Computed values

Q: What does r2SCAN+rVV10 give for Na2B2Se7 (C2/c)?
A: The magnetic moment is 0.0 Bohr magnetons per atom.